Simulation summary

Q: What does DFT-r2SCAN give for monoclinic W3VN4 (No. 6)?
A: The mean bond length between the V site and its 4 nearest neighbours is 1.916 Å.

Task: estimate the DFT-r2SCAN result for monoclinic ZrWVN2 (No. 9).
Answer: mean bond length between the V site and its 4 nearest neighbours 2.077 Å